Calculated properties

Q: What does hybrid DFT (HSE06) give for cubic NiGaP (No. 216)?
A: The calculated electronic band gap is 0.00 eV.